[CCSD(T)//ωB97X-D3(BJ)] gaseous SiMe2(NCO), name: (isocyanato)dimethylsilicon (remark: not checked against measurements): ionisation energy (vertical) = 7.71 eV, IP_ad = 6.55 eV, electron affinity (vertical) = 0.86 eV, adiabatic EA = 1.60 eV, negative-ion vertical detachment energy = 2.25 eV
[BEEF-vdW on rev-vdW-DF2 geometries] pristine Cu(100), ordered monolayer of the alkyne C10H18 (R-C≡CH → RCC* + ½ H2, R = octyl) (remark: this kind of calculation missed its lab check): surface density that minimises the energy per adsorbed molecule (3.94, 4.51 and 5.26 compared) = 5.26 molecules/nm²
[CCSD(T)//ωB97X-D3(BJ)] unimolecular decomposition of RuHF(g) to RuF(g) and H(g) (remark: not checked against measurements; a ground state's spin is unsure): BDE at 0 K = 2.86 eV
[r²SCAN+rVV10] Si(100)-(2×1), with one H on each dimer atom, full inhibitor layer of ethanol (bound by EtOH → C2H5O* + H*, opening a bond of the surface), 1.18 nm² cell, 3.4 molecules per nm² (remark: this layer may not form): mean d(O-Si) of the bonds to the surface = 1.65 angstrom, shift in the slab cell's dipole moment on inhibitor coverage, relative to the uninhibited surface (positive end towards vacuum counted as positive) = 0.42 e Å
[CCSD(T)//PBE0-D3(BJ)] gas-phase reaction SnMe3(NMe2) → SnMe2(NMe2) + Me: enthalpy of bond dissociation at 298 K = 278.2 kJ mol⁻¹
[PBE0-D3(BJ)/SMD//B3LYP-D4 with no outer waters] [TiCl(H2O)5]³⁺(aq) + Cl⁻(aq) ⇌ [TiCl2(H2O)4]²⁺(aq) + H2O (remark: the same calculation in ωB97M-V/SMD missed its lab check; the method's mean absolute error on like measurements is 8.8 log units): log10 of the stability constant at 25 °C = 18.5
[r²SCAN on r²SCAN+rVV10 geometries] Ru(0001), with a quarter layer of O in hcp hollows (2×2), surface Ru atom (bonded to O and 9 Ru, and to N of the adsorbate; 1.1 Å below the adsorbate-free surface's top heavy atom; one of 2 alike) beside intact adsorbed benzotriazole, coverage 0.99 per nm²: initial-state Bader charge of Ru (no core hole) = 0.33 e, Bader charge of Ru with the core hole (hole charge included) = 0.01 e
[RPBE//rev-vdW-DF2] dissociation of adsorbed CCHCHC into 2 adsorbed CHC on the N/Ti-terminated TiN(100) surface (remark: a much lower path may exist): forward barrier E_a,fwd, referenced to the adsorbed reactant = 1.45 eV
[DFT (r2SCAN)] titanium substituting for zinc together with added hydrogen near the amorphous HfO2/amorphous InGaZn4O7 interface, a-InGaZn4O7 side of interface 1, d = 2.0 Å (remark: one site in one model; shallow levels aren't counted): only stable charge state within the gap of amorphous InGaZn4O7 = 3 e
[ωB97M-V//r²SCAN+rVV10] amorphous SiO2 with 4.1 F per nm², reaction Si* + F* + CH3OH(g) → Si(OCH3)* + HF(g) at a top Si atom (originally bonded to 3 O and 1 F), 1.45 nm² cell (remark: not checked against measurements; one patch of a glass that a learned potential made): reaction energy of the ligand's uptake = 0.27 eV
[DFT (r2SCAN)] aluminum interstitial in amorphous Cu50Zr50, relaxed from the largest voids, site-averaged (remark: not checked against measurements; a learned potential made the glass): insertion energy relative to bulk Al = -0.32 eV
[ωB97M-V//ωB97X-D3(BJ)] gaseous TiCl(NEtMe), name: chloro(ethylmethylamido)titanium (remark: not checked against measurements): IP_ad = 6.36 eV
[HSE06 on r²SCAN geometries] non-crystalline In–Ga–Zn oxide with [In]:[Ga]:[Zn] = 4:2:3, O atom (bonded to 3 In and 1 Zn; 3.73 Å from the defect) at an O vacancy holding one H (charge -1; as H on metal; the missing O was bonded to 3 In and 1 Zn; nearest metals In at 1.9 Å, In at 2.2 Å, In at 2.2 Å, In at 2.4 Å and Zn at 2.9 Å) (remark: such values missed their lab check; a learned potential made the glass; it may ionize in a larger cell; metals trap two of the electrons, and in HSE06 such forms are almost never as stable as charge +1): NQCC C_Q for ¹⁷O = -1.85 MHz
[DFT (r2SCAN)] low-density a-InGaZnO4 model with ρ = 5.24 g·cm⁻³, 11 non-hydroxyl O atoms (those within 4 Å of the defect) at interstitial H (charge +1; as a hydroxyl; nearest metals In at 2.4 Å, In at 2.6 Å, Ga at 2.9 Å, Ga at 3.0 Å and Zn at 3.2 Å) (remark: not checked against measurements; a learned potential made the glass; without the cell's charged background, about 0.2 eV higher per unit of positive charge): mean O 1s ΔBE (initial state, same atoms, defective minus defect-free) = 0.17 eV
[transition-state theory on r²SCAN+rVV10] amorphous Ta2O5 surface with an OH density of 4.7 nm⁻², reaction [C4H9S]* + MoO2Cl2 → Cl* + [C4H9S]MoO2Cl at a full inhibitor layer of butanethiol (bound by BuSH + OH* → C4H9S* + H2O; 3.1 per nm²), surface cell area 1.27 nm², p = 10 Pa (remark: not checked against measurements; an unconfirmed saddle; one patch of a glass that a learned potential made; the slab has a lower form; with estimated vibrations): log10(r_net / s⁻¹) per site at 250 °C, competing reactions neglected = 2.6, log10(r_net / s⁻¹) per site at 400 °C, competing reactions neglected = 1.7, log10(r_net / s⁻¹) per site at 550 °C, competing reactions neglected = 1.1
[DFT (r2SCAN)] interstitial H at the Σ5 (210)[001] symmetric tilt grain boundary in CsCl-type NiAl, 1.36 solute atoms per nm²: shortest H–Ni interatomic distance = 1.61 angstrom, QTAIM (Bader) atomic charge of the H solute = -0.31 e, additional expansion perpendicular to the boundary plane vs. the clean boundary = 0.03 angstrom
[ωB97M(2)//PBE0-D3(BJ)] gas-phase reaction MoCl5 + H2O → MoCl4(OH) + HCl (remark: not checked against measurements; the barrier from the reactants' complex may be much higher): enthalpy of activation at 298 K (one step, relative to separated reactants) = 16.3 kJ mol⁻¹
[DFT (r2SCAN)] amorphous ternary oxide containing indium and zinc in a mole ratio of 1 to 5, Zn atom (neighbours O at 1.92, 1.99 and 2.06 Å; nearest metal Zn at 2.99 Å; 1.9 Å from the defect) at an O vacancy (charge +1; the missing O was bonded to 4 Zn; nearest metals Zn at 1.8 Å, Zn at 1.9 Å, Zn at 2.0 Å, Zn at 2.5 Å and Zn at 3.2 Å) (remark: not checked against measurements; a learned potential made the glass; the isotropic part lacks core polarization; this form is never the stable one in HSE06): ⁶⁷Zn Fermi contact coupling constant = 117 MHz, principal ⁶⁷Zn HFCC (smallest in magnitude) = 109 MHz, ⁶⁷Zn hyperfine principal value (intermediate in magnitude) = 112 MHz, largest-magnitude ⁶⁷Zn A-tensor principal component = 132 MHz
[ωB97M-V//ωB97X-D3(BJ)] gas-phase EI fragmentation pathway AsHF + e⁻ → AsF + H⁺ + 2e⁻ (remark: not checked against measurements): thermochemical reaction threshold ΔE(0 K) = 16.24 eV
[r²SCAN+rVV10] 4-cation-layer CeO2(111) slab (fluorite, Fm-3m) in vacuum, nothing adsorbed on either face (remark: not checked against measurements): surface energy (mean of both faces) = 1.05 J m⁻², energy relative to the bulk cubic (fluorite, Fm-3m) phase = 419.6 meV per cation, magnitude of the vacuum potential step across the slab = 0.00 eV
[HSE06//r²SCAN+rVV10] initially bare wurtzite ZnO(10-10), after adsorbing 8.9 H per nm², reaction H(g) → H(surface), 1.34 nm² cell (remark: not checked against measurements): mean ΔE_rxn from zero up to this coverage = -2.58 eV
[ωB97M-V//PBE0-D3(BJ)] gas-phase reaction GeCl4 + H2O → GeCl3(OH) + HCl (remark: not checked against measurements; the barrier from the reactants' complex may be much higher): enthalpy of activation at 298 K (one step, relative to separated reactants) = 91.4 kJ mol⁻¹, one-step free-energy barrier at T = 298 K and p = 1 bar, measured from the isolated reactants = 132 kJ mol⁻¹, one-step free-energy barrier at T = 500 K and p = 1 bar, measured from the isolated reactants = 160 kJ mol⁻¹, one-step free-energy barrier at T = 700 K and p = 1 bar, measured from the isolated reactants = 187 kJ mol⁻¹
[r²SCAN on r²SCAN+rVV10 geometries] β-Si3N4(0001) with 6.0 F and 6.0 NH per nm², Al atom (in C2H6Al; bonded to 2 C, and to F of the surface) of reacted AlMe3 (split into C2H6AlF (with F from the slab, with no bond to the surface) and CH3 (on Si)), coverage 0.67 per nm² (remark: other products may be lower): initial-state Bader charge of Al (no core hole) = 2.31 e, Bader charge of Al with the core hole (hole charge included) = 2.42 e, increase in the adsorbate's Bader electron population with the core hole (an overestimate of the charge transfer) = 0.19
[rev-vdW-DF2] Cr on Mo's site beside an adatom of H in free-standing monolayer 2H-MoS2 (remark: such values missed their lab check): (0/+) CTL above the VBM = 0.56 eV, (0/+) CTL below the CBM = 1.16 eV, ε(+1/0) vs. vacuum = -5.60 eV, (-/0) CTL above the VBM = 1.81 eV, (-/0) CTL below the CBM = -0.08 eV, ε(0/-1) vs. vacuum = -4.35 eV
[DFT (LDA)] calcium- and vanadium-codoped wurtzite AlN, with 8.33% and 4.17% of cation sites occupied, respectively, no applied stress, one SQS realization with cell contents Al42Ca4V2N48, uniformly poled (one domain) (remark: the same calculation in r2SCAN+rVV10 missed its lab check): d33 = 9.0 pm/V, d31 = -3.6 pm/V, d15 = -3.5 pm/V, d33,f of a substrate-clamped film along the c axis = 5.99 pm/V
[B2GP-PLYP-D3(BJ)//ωB97X-D3(BJ)] gas-phase ionizing electron–Al(OAc)2 collision yielding Al(OAc) + OAc⁺ + 2e (fragment ion rearranged) (remark: not checked against measurements): thermochemical reaction threshold ΔE(0 K) = 11.49 eV
[DFT (r2SCAN)] amorphous ternary oxide containing gallium and zinc in a mole ratio of 1 to 1, O atom (bonded to 1 Ga and 3 Zn; 3.55 Å from the defect) at an O vacancy (charge 0; the missing O was bonded to 1 Ga and 3 Zn; nearest metals Zn at 1.5 Å, Ga at 1.7 Å, Zn at 1.8 Å, Zn at 2.5 Å and Ga at 3.3 Å) (remark: not checked against measurements; a learned potential made the glass; with the core hole its sign may differ): O 1s binding energy shift in the initial-state approximation, relative to the O mean in the pristine film = 0.34 eV, O 1s binding energy shift in the initial-state approximation, relative to the same atom without the defect = -0.12 eV
[hybrid DFT (HSE06)] hexagonal lanthana (P-3m1), substitutional palladium on the lanthanum site: minimum Pd–O interatomic distance in charge state +3 = 1.90 angstrom, Pd off-site displacement, q = +3 = 1.03 angstrom, minimum Pd–O interatomic distance in charge state +2 = 1.96 angstrom, Pd off-site displacement, q = +2 = 0.85 angstrom, minimum Pd–O interatomic distance in charge state +1 = 2.08 angstrom, Pd off-site displacement, q = +1 = 0.30 angstrom
[LAK] Hf9Ni11 (I4/m), r2SCAN structure: ballistic conductance per unit area across the (001) plane = 0.324 ×10¹⁵ S/m², ballistic conductance per unit area across the (100) plane = 0.322 ×10¹⁵ S/m², ballistic conductance per unit area across the (110) plane = 0.320 ×10¹⁵ S/m², ballistic conductance per unit area across the (101) plane = 0.337 ×10¹⁵ S/m², ballistic conductance per unit area across the (111) plane = 0.336 ×10¹⁵ S/m²
[binary-encounter-Bethe (BEB) theory on Hartree-Fock orbitals with an ωB97M-V threshold] gaseous InEtCl2, name: dichloro(ethyl)indium (remark: not checked against measurements): electron-impact total ionization cross section (TICS) at 12 eV = 0.227 Å², electron-impact total ionization cross section (TICS) at 15 eV = 1.86 Å², electron-impact total ionization cross section (TICS) at 20 eV = 5.43 Å², electron-impact total ionization cross section (TICS) at 30 eV = 10.2 Å², electron-impact total ionization cross section (TICS) at 50 eV = 14.2 Å², electron-impact total ionization cross section (TICS) at 70 eV = 15.1 Å²
[HSE06+rVV10 on r²SCAN+rVV10 geometries] Ru adatom on free-standing DV-graphene with 4 rim C atoms exchanged for O (remark: the same calculation in r2SCAN+rVV10 missed its lab check): binding energy at the most stable site, relative to the free atom (positive = bound) = 1.54 eV, energy change from an adatom on the pristine sheet to the most stable site = -0.18 eV
[rev-vdW-DF2] the reaction Al(EtCp)Cl2* → AlCl2* + (EtCp)* on Al/Co-terminated CoAl(110) (remark: this method puts whole depositions too far uphill): surface reaction energy ΔE, each adsorbate in its own cell = 0.31 eV